Calculated properties

We ran r²SCAN on an O atom (bonded to 2 In and 1 Ga at 1.80 to 2.14 Å) in amorphous In-Ga oxide (In:Ga = 1:5) (defect-free, quenched sample 5) (remark: such values missed their lab check; a learned potential made the glass) and found that its ¹⁷O C_Q is 5.22 MHz and its asymmetry ηQ of the quadrupole coupling tensor is 0.54.

We ran HSE06 on r2SCAN geometries on an O atom (bonded to 2 In and 2 Ga; 3.48 Å from the defect) at interstitial H (charge -1; as a hydroxyl; nearest metals In at 2.5 Å, In at 2.6 Å, In at 2.7 Å, Ga at 2.8 Å and Ga at 3.1 Å) in indium gallium oxide (amorphous, 2 In per 1 Ga) (remark: such values missed their lab check; a learned potential made the glass; metals trap two of the electrons, and in HSE06 such forms are almost never as stable as charge +1; includes a lasting rearrangement of the glass) and found that its ¹⁷O C_Q is 1.62 MHz.

We ran LAK on r2SCAN geometries on an O atom (bonded to 4 In; 3.54 Å from the defect) at interstitial H (charge +1; as a hydroxyl; nearest metals Zn at 2.5 Å, In at 2.7 Å, In at 2.8 Å, In at 2.8 Å and In at 3.4 Å) in a-InGaZnO (In:Ga:Zn = 10:1:1) (remark: such values missed their lab check; a learned potential made the glass) and found that its ¹⁷O C_Q is 1.44 MHz.

We ran HSE06 on r2SCAN geometries on an O atom (bonded to 3 Ga at 1.86 to 1.92 Å) in a-InGaZnO (In:Ga:Zn = 1:2:1) (defect-free, quenched sample 6) (remark: such values missed their lab check; a learned potential made the glass) and found that its ¹⁷O C_Q is 6.33 MHz.

When an O atom (bonded to 1 In, 1 Ga and 2 Zn; 2.95 Å from the defect) at an O vacancy with one H 3.1 Å away (charge -1; as H on metal; the missing O was bonded to 1 Ga and 2 Zn; the metals nearest to the vacant site are Zn at 1.6 Å, Ga at 1.6 Å, Zn at 2.2 Å, Zn at 2.6 Å and In at 3.3 Å) in amorphous In-Ga-Zn oxide (In:Ga:Zn = 2:1:1) is calculated with r²SCAN (remark: such values missed their lab check; a learned potential made the glass; the structure isn't a minimum in HSE06; it may ionize in a larger cell; metals trap two of the electrons, and in HSE06 such forms are almost never as stable as charge +1), the ¹⁷O C_Q is 2.64 MHz and the asymmetry ηQ of the quadrupole coupling tensor is 0.62.

When an O atom (bonded to 1 In and 2 Ga; 3.16 Å from the defect) at an O vacancy with one H 2.6 Å away (charge -1; as H on metal; the missing O was bonded to 3 In; the metals nearest to the vacant site are In at 1.6 Å, In at 2.2 Å, In at 2.5 Å, In at 2.8 Å and Ga at 3.0 Å) in amorphous In-Ga oxide (In:Ga = 3:1) is calculated with LAK on r2SCAN geometries (remark: such values missed their lab check; a learned potential made the glass; it may ionize in a larger cell; metals trap two of the electrons, and in HSE06 such forms are almost never as stable as charge +1), the ¹⁷O C_Q is 5.63 MHz.

When an O atom (of a hydroxyl; neighbours Zn at 1.99 Å (which has 4 O), Ga at 2.04 Å (5 O), Zn at 2.17 Å (4 O); H at 0.983 Å; 0.98 Å from the defect) at an O vacancy holding two H (charge +2; as one H on metal and a hydroxyl; the missing O was bonded to 1 In, 1 Ga and 1 Zn; nearest metals Ga at 2.1 Å, Zn at 2.2 Å, In at 2.7 Å, Ga at 2.8 Å and Zn at 3.1 Å) in a-InGaZnO (In:Ga:Zn = 1:4:1) is calculated with HSE06 on r2SCAN geometries (remark: such values missed their lab check; a learned potential made the glass), the ¹⁷O C_Q is -5.04 MHz and the asymmetry ηQ of the quadrupole coupling tensor is 0.72.

We ran r²SCAN on an O atom (bonded to 2 In and 2 Zn at 1.88 to 2.26 Å) in indium zinc oxide (amorphous, 1 In per 1 Zn) (defect-free, quenched sample 7) (remark: such values missed their lab check; a learned potential made the glass) and found that its ¹⁷O C_Q is 2.26 MHz and its asymmetry ηQ of the quadrupole coupling tensor is 0.62.

We ran HSE06 on r2SCAN geometries on an O atom (bonded to 2 In and 2 Zn; 3.98 Å from the defect) at interstitial H (charge -1; as a hydroxyl; nearest metals Zn at 2.3 Å, Zn at 2.5 Å, In at 2.6 Å, In at 2.6 Å and In at 2.8 Å) in amorphous In-Zn oxide (In:Zn = 1:2) (remark: such values missed their lab check; a learned potential made the glass; it may ionize in a larger cell; metals trap two of the electrons, and in HSE06 such forms are almost never as stable as charge +1; includes a lasting rearrangement of the glass; the sign means little, as η is near 1) and found that its ¹⁷O C_Q is -1.45 MHz.

When an O atom (bonded to 2 Ga and 1 Zn; 2.53 Å from the defect) at interstitial H (charge +1; as a hydroxyl; nearest metals Zn at 2.3 Å, Ga at 2.4 Å, Zn at 2.8 Å, Ga at 3.0 Å and Ga at 3.1 Å) in amorphous Ga-Zn oxide (Ga:Zn = 2:1) is calculated with r²SCAN (remark: such values missed their lab check; a learned potential made the glass), the ¹⁷O C_Q is 6.27 MHz and the asymmetry ηQ of the quadrupole coupling tensor is 0.15.

We ran HSE06 on r2SCAN geometries on an O atom (bonded to 4 Zn at 1.96 to 2.16 Å) in indium zinc oxide (amorphous, 1 In per 5 Zn) (defect-free, quenched sample 4) (remark: such values missed their lab check; a learned potential made the glass) and found that its ¹⁷O C_Q is 2.39 MHz.

We ran r²SCAN on an O atom (bonded to 3 Ga; 3.74 Å from the defect) at interstitial H (charge +1; as a hydroxyl; nearest metals Ga at 2.4 Å, Ga at 2.4 Å, Ga at 2.5 Å, Ga at 2.9 Å and Zn at 3.1 Å) in gallium zinc oxide (amorphous, 5 Ga per 1 Zn) (remark: such values missed their lab check; a learned potential made the glass) and found that its ¹⁷O C_Q is 6.05 MHz and its asymmetry ηQ of the quadrupole coupling tensor is 0.83.